{"compound": "CaSn₂ZnO₄", "space_group": "P4mm", "method": "r²SCAN+rVV10", "harmonic mean of the directional hole effective masses [m₀]": 0.926}
{"compound": "MoS₂", "system": "isolated sheet", "method": "LDA", "remark": "doubtful", "harmonic mean of the directional hole effective masses [m₀]": 0.553}